DFT results

According to r2SCAN+rVV10, monoclinic SnHfSSe3 in #6 has a mean atomic volume of 25.4 A^3/atom.